{"formula": "In2AlAs3", "sg": "P3m1", "case": "Se substituting for As (site 5 of 6), 1 in 24", "xc": "DFT-PBE", "remark": "doubtful: it includes the strain energy of another functional's geometry", "substitution energy [eV]": -0.28}
{"formula": "sulfur (S)", "sg": "P3121, trigonal", "case": "Sb_S center, substituted fraction x = 1/27", "xc": "PBEsol+D3", "net spin moment of the cell [μB]": 1, "largest spin moment on one atom [μB]": 0.288}
{"formula": "yttrium tantalate (YTaO4)", "sg": "I-4m2, tetragonal", "case": "V_O^{×} center (next to 2 Ta), 30-atom cell, μ_i = μ_i(pure element)", "xc": "DFT-r2SCAN", "formation energy [eV]": 6.65}
{"formula": "3R-NbS2", "sg": "R3m", "case": "sheet, 2 layers", "xc": "rev-vdW-DF2", "cleavage energy [J/m²]": 0.41}
{"formula": "GaAl4As5", "sg": "Cm", "case": "(010) surface, 8.0 Å film", "xc": "DFT-PBE", "ionization potential [eV]": 5.29}
{"formula": "Al2CS (11-20)", "sg": "R3m, rhombohedral", "case": "8.5 Å slab", "xc": "DFT-PBEsol", "work function [eV]": 4.02}
{"formula": "SrCaSTe (11-20)", "sg": "R3m, rhombohedral", "case": "4.4 Å slab", "xc": "PW91", "remark": "doubtful: it includes the strain energy of another functional's geometry", "surface energy [J/m²]": 0.56}
{"formula": "diamond cubic silicon (110)", "case": "H-terminated 5.8 Å slab", "xc": "vdW-DF-cx", "ionization potential [eV]": 4.95}
{"formula": "CsRbTeBr6", "sg": "F-43m", "xc": "DFT-PBE", "bulk modulus [GPa]": 8}
{"formula": "zirconium monosulfide (ZrS)", "sg": "Pmmn, orthorhombic", "case": "Hf_Zr center, biaxial ε_∥ = +1% on (100), 25% Hf", "xc": "DFT-PBE", "lattice constant a [Å]": 3.510, "lattice constant b [Å]": 3.643, "lattice constant c [Å]": 5.591, "mean distance from the doped site to its 6 nearest neighbours [Å]": 2.670, "change in volume per atom [%]": -1.625}
{"formula": "AlCu", "sg": "P4/mmm", "case": "(110) surface, 7.9 Å film", "xc": "DFT-PBEsol", "work function [eV]": 4.61}
{"formula": "ordered In0.5Ga0.5S", "sg": "P-6m2, hexagonal", "case": "In_Ga^{×} center, 32-atom supercell", "xc": "HSE06@PBE", "computed widest gap near the Fermi level [eV]": 1.826, "computed gap between filled and empty levels [eV]": 1.826}